Simulation summary

Ba3AgSn [P21/m]; DFT (r2SCAN); g(EF): 0.43 per eV per atom